Computed values

Formula  Symmetry  Theory  Remark  Highest zone-center phonon [cm-1]
rhombohedral GaAl6P4As3  R3m  PET-MAD-S 1.6 (machine-learned potential)  without LO-TO splitting  465
orthorhombic Ru6Ag6CuNi3  Fmm2  SevenNet-l3i5 (machine-learned potential)  without LO-TO splitting  236